First-principles data

Q: What does DFT (PBE) give for an isolated sheet of In2PbTe4 (on the lattice of PbBi2Te4)?
A: The workfunction is 5.33 eV.

Task: estimate the DFT (PBEsol) result for an isolated sheet of ordered W0.5Mo0.5O3 (+1.6% biaxial strain in its plane) (remark: doubtful).
Answer: workfunction 8.71 eV

Q: What does DFT (PBEsol) give for a sheet of ZrSeTe?
A: The workfunction is 4.94 eV.

Q: What does DFT (PBEsol) give for an isolated sheet of VS2 (vanadium(IV) sulfide) (+1.5% uniaxial strain along a shortest lattice vector)?
A: The workfunction is 6.00 eV.

Task: estimate the revPBE result for an isolated sheet of AsInS4 (+4% biaxial strain in its plane).
Answer: workfunction 6.26 eV

Task: estimate the revPBE result for an isolated sheet of CuO4Sn3 (+6% uniaxial strain in its plane, at right angles to a shortest lattice vector) (remark: doubtful).
Answer: workfunction 4.67 eV

Q: What does DFT (PBEsol) give for an isolated sheet of S2Se2SnTi (remark: doubtful)?
A: The workfunction is 5.91 eV.

Task: estimate the DFT (PBEsol) result for an isolated sheet of MoReSe4 (-1% biaxial strain in its plane).
Answer: workfunction 4.31 eV

Task: estimate the DFT (PBE) result for a sheet of NbWTe4 (+3% biaxial strain in its plane).
Answer: workfunction 4.97 eV

Task: estimate the DFT (PBE) result for an isolated sheet of S5Ta3Te (+2% biaxial strain in its plane) (remark: doubtful).
Answer: workfunction 5.19 eV

Q: What does SCAN give for a sheet of GeSc2Se2Te2 (remark: doubtful)?
A: The workfunction is 5.64 eV.

Task: estimate the revPBE result for an isolated sheet of S6SnTiV.
Answer: workfunction 5.72 eV

Q: What does DFT (PBE) give for a sheet of CdSiSeTe2 (-0.5% uniaxial strain in its plane, at right angles to a shortest lattice vector) (remark: doubtful)?
A: The workfunction is 4.66 eV.

Task: estimate the PBE+rVV10L result for an isolated sheet of MoReS4.
Answer: workfunction 4.48 eV

Task: estimate the r²SCAN+SOC result for an isolated sheet of ordered Hf0.75Ti0.25Te2.
Answer: workfunction 4.79 eV

Task: estimate the HSE06 hybrid DFT result for an isolated sheet of C (carbon) (+1% biaxial strain in its plane) (remark: doubtful).
Answer: workfunction 4.35 eV

Q: What does HSE06 hybrid DFT give for an isolated sheet of Ga2Se2Te (remark: doubtful: this k-mesh is coarse for a metal)?
A: The workfunction is 5.28 eV.

Q: What does DFT (PBEsol) give for an isolated sheet of SnTe4Zr (+1.6% biaxial strain in its plane)?
A: The workfunction is 5.32 eV.

Q: What does AM05 give for an isolated sheet of MoNbS3Se (-0.5% biaxial strain in its plane) (remark: doubtful)?
A: The workfunction is 5.88 eV.

Task: estimate the DFT (PBE) result for an isolated sheet of NbS8Sn3 (-1% biaxial strain in its plane).
Answer: workfunction 5.82 eV

Task: estimate the DFT (PBEsol) result for an isolated sheet of MoNbSe2Te2 (+1.5% biaxial strain in its plane) (remark: doubtful).
Answer: workfunction 4.95 eV

Q: What does DFT (PBE) give for an isolated sheet of Ge3S5Te (on the lattice of Hf3S5Te) (remark: doubtful)?
A: The workfunction is 5.71 eV.

Task: estimate the DFT (PBE) result for an isolated sheet of BrC2IY2 (-3% uniaxial strain in its plane, at right angles to a shortest lattice vector) (remark: doubtful).
Answer: workfunction 4.48 eV

Task: estimate the r2SCAN meta-GGA result for an isolated sheet of LaTe3 (lanthanum tritelluride) (on the lattice of ThTe3).
Answer: workfunction 5.75 eV

Q: What does RPBE give for a sheet of NbW3Se8?
A: The workfunction is 5.15 eV.

Task: estimate the vdW-DF2 result for a sheet of HfZrSn2Se8 (+1.2% uniaxial strain in its plane, at right angles to a shortest lattice vector).
Answer: workfunction 6.11 eV

Q: What does DFT (PBE) give for an isolated sheet of Nb2OSe7Ta2 (remark: doubtful)?
A: The workfunction is 4.84 eV.

Q: What does BLYP give for an isolated sheet of MoReTe4 (+2.4% uniaxial strain along a shortest lattice vector)?
A: The workfunction is 4.08 eV.

Q: What does r2SCAN meta-GGA give for an isolated sheet of Se4SnTa (+4.8% biaxial strain in its plane)?
A: The workfunction is 5.49 eV.

Q: What does DFT-LDA give for a sheet of ZnSiS3 (remark: doubtful)?
A: The workfunction is 5.27 eV.

Q: What does DFT (PBE) give for an isolated sheet of SSeTi?
A: The workfunction is 5.44 eV.

Task: estimate the HSEsol result for an isolated sheet of Ga2SeTe2 (remark: doubtful: this k-mesh is coarse for a metal).
Answer: workfunction 5.24 eV